DFT results

ωB97X-D3(BJ) gives the gas-phase reaction of the precursor Rh(C2H4)(acac) with the co-reactant PH3, giving RhH(C2H4)(acac)(PH2) by oxidative addition (acac: acetylacetonate) a Hirshfeld stockholder charge of the first reactant's rhodium atom of 0.33 e, a length of the reacting P–H bond in the second reactant of 1.42 Å, a Mayer bond order of the reacting P-H bond in the second reactant of 0.98 and a P Hirshfeld charge (reactant 2) of 0.02 e.